crystal	space group	case	theory	remark	result
BeCd3S4	I-42m	-	DFT (r2SCAN)	-	cell volume per atom 22.1 A^3/atom
B2CLu	Pbam	-	r2SCAN+SOC	-	density of states N(E) averaged over approximately EF ± 0.4 eV 0.169 states/eV per atom
Bi2O6U	P-3m1	-	MACE-MPA-0 (machine-learned potential)	-	formation energy -2.23 eV atom⁻¹
Co15Fe16Re	Fm-3m	-	WC	-	density of states N(E) averaged over approximately EF ± 0.4 eV 0.934 states/eV per atom; spin polarisation in the vicinity of the Fermi level -53.06 %; largest single-site spin moment (m_max) 2.800 μB
AsBaO6V	P312	(11-20) slab, d_slab = 10.0 Å	DFT (r2SCAN)	doubtful: the cell isn't fully relaxed	conduction band minimum below the vacuum level 5.09 eV
Al4Cu2Fe	R-3m	-	DFT (PBEsol)	-	density of states N(E) averaged over approximately EF ± 0.2 eV 0.348 states/eV per atom
Al6As3InP4	R3m	neutral As vacancy (site 3 of 3), pure-element reservoirs, 42-atom supercell	DFT (r2SCAN)	-	defect formation enthalpy ΔHf 4.46 eV
EuHBr	P4/nmm	-	HISS	-	net magnetization 2.33 Bohr magnetons per atom
B4Ni	R-3m	Ga-for-B substitution (7-fold site), 1 out of 52	AM05	-	density of states N(E) averaged over approximately EF ± 0.4 eV 0.177 states/eV per atom
IrO4Ti	Pmn21	neutral Ir vacancy, 48-atom supercell	DFT (r2SCAN)	doubtful: the average over energy may be far from the value at the Fermi level itself, and can even change the other way	density of states N(E) averaged over approximately EF ± 0.4 eV 0.323 states/eV per atom
CCo2	Pnnm	-	optB88-vdW	-	density of states N(E) averaged over approximately EF ± 0.4 eV 1.051 states/eV per atom
BaSr5S3I6	Cm	-	rVV10	-	cell volume per atom 37.8 A^3/atom
KSrBrI2	Cmcm	-	SevenNet-l3i5+D3(BJ) (machine-learned potential)	-	K0 17 GPa
Al2Pd5U	Fmmm	neutral N interstitial defect, 32-atom supercell	DFT (LDA)	-	density of states N(E) averaged over approximately EF ± 0.4 eV 1.097 states/eV per atom; spin polarisation in the vicinity of the Fermi level 65.73 %; net spin magnetic moment per cell 6.504 μB; largest single-site spin moment (m_max) 1.708 μB
Br6Cs2TiTl	I4/mmm	-	hybrid DFT (HSE06)	-	calculated gap between the highest occupied and lowest unoccupied levels 2.644 eV; largest single-site spin moment (m_max) 0.914 μB
FH4K5	Immm	O-for-F substitution, 1 out of 5	hybrid DFT (HSE06)	-	cell length a 3.974 angstrom; lattice parameter b 5.606 angstrom; c 19.79 angstrom; avg. dopant–NN distance (6 neighbors) 2.802 angstrom; relative change in volume per atom 0.582 %
NiAs-type PtSn	-	-	r2SCAN+D3(BJ)-ATM	-	density of states N(E) averaged over approximately EF ± 0.4 eV 0.329 states/eV per atom
PtSi2Zr2	Immm	-	hybrid DFT (HSE06)	-	calculated electronic band gap 0.00 eV
HfSeTe	F-43m	-	MACE-MPA-0 (machine-learned potential)	-	formation energy -1.09 eV atom⁻¹
Au2Ag7PdSn2	Cm	-	DFT (r2SCAN)	-	calculated electronic band gap 0.00 eV
Pd3Pt2Y	R-3m	-	DFT (PBEsol)	-	elastic stiffness c33 286.1 GPa; elastic stiffness c44 47.84 GPa; ν_VRH 0.347; polycrystalline longitudinal elastic wave velocity vl 4.422 km s⁻¹; shear sound speed (polycrystalline) 2.138 km s⁻¹; Debye temperature derived from elastic moduli 283.6 K
GdPdSb	-	slab cut parallel to the (10-10) plane, ca. 8 Å thick, outermost palladium exchanged for gold	HSE03	-	calculated electronic band gap 0.00 eV
CoNi2PtSi5	P3m1	(11-20) slab, d_slab = 5.6 Å	DFT (r2SCAN)	-	average nearest-neighbor distance ⟨dNN⟩ 2.245 angstrom; extent of the slab's atomic coordinates along the surface normal 4.008 angstrom; minimum interatomic distance 2.094 angstrom
Ti2Zn5Sn	Pbam	Zr substituting for Ti, 1 in 8	hybrid DFT (HSE06)	-	density of states N(E) averaged over approximately EF ± 0.4 eV 0.331 states/eV per atom